DFT results

cubic intermetallic Mn2VSn (Fm-3m, no. 225) by r2SCAN => Sn 5p electron count per atom (filled states) 3.5, DOS-weighted average of E − EF over occupied Sn 5p states -4.01 eV